Calculated properties

Compound; Symmetry; Case; Theory; Remark; Result
RbGdO2; R-3m; N substituting for O, 1 in 14; PBEsol; doubtful; "net spin magnetic moment per cell 48 μB; highest spin magnetic moment among all atomic sites 6.856 μB"
Ruddlesden-Popper Ba2ZrO4; I4/mmm; W substituting for Zr, 1 in 5; r2SCAN+D3(BJ); -; net spin magnetic moment per cell 2 μB